DFT results

compound & space group & functional & result \\
\hline
Zn7Se2Te5 & R3m & Stillinger-Weber (force field) & Voigt–Reuss–Hill shear modulus 26.86 GPa; Young's modulus (Voigt–Reuss–Hill average) 71.01 GPa; single-crystal elastic constant C11 108.0 GPa; single-crystal elastic constant C12 51.44 GPa; single-crystal elastic constant C13 44.03 GPa; single-crystal elastic constant C33 104.0 GPa \\
RbCdIrBr4Cl2 & C2 & MACE-MPA-0+D3(BJ) (machine-learned potential) & Voigt–Reuss–Hill shear modulus 5.82 GPa; Young's modulus (Voigt–Reuss–Hill average) 15.11 GPa; max. Γ phonon freq. (computed cell) 305.7 cm-1; mixing energy relative to RbCdIrCl6 and RbCdIrBr6 in the P312 structure -1.578 meV per atom; polycrystalline Poisson's ratio ν (Hill average) 0.299; longitudinal sound velocity vl (polycrystalline) 2.135 km/s \\